DFT results

When a (110)-oriented InIrY4 surface (F-43m, cubic) (In-terminated, with 5 Y beneath) is calculated with DFT-r2SCAN, the work function φ is 3.39 eV.
When a (001)-oriented InNi2Zr2Sb surface (I-42d, tetragonal) (terminated by a half-occupied layer of Ni, with Zr2InSb beneath) is calculated with DFT-r2SCAN, the azimuthally averaged tensile surface stress is 1.1 N/m.
We ran r2SCAN+rVV10 with HSE06 band edges on interstitial H in InGa2As3 (Cc) (in the growth that favours it most) and found that its ΔEf(q = +1) with the Fermi energy at the VBM is 1.33 eV and its ΔEf(q = -1) with the Fermi energy at the VBM is 2.91 eV.
When interstitial Cu diffusion in In2Cu2Se3S (C2, monoclinic) (ion charge: 1, path: the easiest) is calculated with r2SCAN on a learned potential's paths, the Em is 0.17 eV.
We ran DFT-r2SCAN on the (0001) surface of LaPt2In (P63/mmc) (ending in half a plane of Pt over La) and found that its work function φ is 3.52 eV.
We ran DFT-HSE06 on a random mixed crystal of CaSe0.75Mo0.25O4 (I41/a, tetragonal) and found that its calculated E_gap is 5.34 eV.
When O_S in CdS (cadmium sulphide) (P63mc, hexagonal) (growth environment in which the defect forms most readily, lattice site 2b (1/3, 2/3, 0.44)) is calculated with r2SCAN+rVV10 with HSE06 band edges, the ΔEf(q = +2) with the Fermi energy at the VBM is 1.25 eV, the ΔEf(q = 0) with the Fermi energy at the VBM is 0.51 eV and the ΔEf(q = -1) with the Fermi energy at the VBM is 3.41 eV.
We ran r2SCAN+rVV10 on a (010)-oriented Sn3PbTe4 surface (Cmmm, orthorhombic) (PbSnTe2-terminated, with Sn2Te2 beneath, from the bulk band edges) and found that its conduction band minimum below the vacuum level is 3.62 eV.
We ran DFT-r2SCAN on a (100)-oriented CaGeN2 surface (I-42d, tetragonal) (N-terminated, with a half-occupied layer of N and Ca2Ge2 beneath) and found that its surface relaxation Δz of the outer N atoms (relative to the slab center, outward positive) is -0.49 angstrom.
When the (111) surface of antiperovskite Sc3AlC (Pm-3m) (ending in half a plane of C over Sc3Al) is calculated with DFT-r2SCAN, the azimuthally averaged tensile surface stress is -0.1 N/m.
We ran DFT-r2SCAN on the (10-2) surface of Sn3(PO4)2 (P21/c) (ending in O over O and 2 Sn) and found that its surface energy is 0.18 J m⁻².
When Se on Tl's site in TlDySe2 (R-3m) (in the growth that favours it most) is calculated with r2SCAN+rVV10 with HSE06 band edges (remark: further charges may be stable), the ΔEf(q = +1) with the Fermi energy at the VBM is 2.02 eV, the ΔEf(q = 0) with the Fermi energy at the VBM is 1.23 eV, the ΔEf(q = -1) with the Fermi energy at the VBM is 1.24 eV, the ΔEf(q = -2) with the Fermi energy at the VBM is 2.32 eV and the ΔEf(q = -3) with the Fermi energy at the VBM is 3.23 eV.